Task: estimate the PBEsol result for Li3KGeO4 (P-1) (biaxial ε_∥ = -0.5%, (001) plane).
Answer: distance from Ge to its farthest first-shell neighbor 1.846 angstrom and strain perpendicular to the (001) plane 0.303 %